Simulation summary

formula & case & theory & remark & result \\
\hline
Σ3 asymmetric [1$\bar{1}$0] tilt GB with boundary planes (22$\bar{1}$) and (001) in CsCl-type RhAl & - & DFT-PBEsol & not checked against measurements & interfacial work of separation 3.77 J/m² \\
the Al-terminated θ-CuAl2(110) / 11.5 Cl atoms per nm² / Al2-terminated θ-CuAl2(110) junction & listed from the bottom up, close-packed rows parallel & DFT-r2SCAN & this method missed its lab check; an idealized interface; a small or negative work is unsure; a lower structure may exist & smallest work of separation among the possible fracture planes 0.03 J/m² \\
Ru$_{2}$Al$_{3}$(110)/O/Ru$_{2}$Al$_{3}$(110) sandwich (Os$_{2}$Al$_{3}$-type Ru$_{2}$Al$_{3}$, 3.2 O atoms per nm²) & listed from the bottom up, close-packed rows parallel & DFT-r2SCAN & this method missed its lab check; an idealized interface & smallest work of separation among the possible fracture planes 3.35 J/m² \\
Σ43 (761)[-111] symmetric tilt grain boundary in fcc Cu & - & DFT-PBEsol & not checked against measurements & interfacial work of separation 3.19 J/m² \\